Calculated properties

At the optPBE-vdW level, VMnCoSi(110) [No. 216] (film thickness 4.0 Å) (remark: doubtful: it includes the strain energy of another functional's geometry) shows a surface energy of 2.28 J/m2.
According to mBEEF, Sc2Cu2Zn(100) [No. 127] (film thickness 3.5 Å) (remark: doubtful: it includes the strain energy of another functional's geometry) has a surface energy of 1.42 J/m2.
According to BEEF-vdW, ScTaGa(100) [No. 129] (film thickness 9.7 Å) (remark: doubtful: it includes the strain energy of another functional's geometry) has a surface energy of 1.93 J/m2.
According to HSE06 hybrid DFT, CsPdCl3(110) [No. 72] (film thickness 8.3 Å) has a surface energy of 0.13 J/m2.
According to DFT-LDA, BaNiGe(010) [No. 62] (film thickness 4.2 Å) (remark: doubtful: it includes the strain energy of another functional's geometry) has a surface energy of 1.17 J/m2.
At the DFT-LDA level, Ag2SiAs2(110) [No. 122] (film thickness 14.4 Å) (remark: doubtful: it includes the strain energy of another functional's geometry) shows a surface energy of 0.60 J/m2.
At the r2SCAN meta-GGA level, the (10-10) surface of Au2Cu [P-62m] (19.5 Å film) shows a surface energy of 1.12 J/m2.
According to r2SCAN+rVV10, LiSb3O4Cl2(110) [No. 38] (film thickness 7.5 Å) has a surface energy of 0.50 J/m2.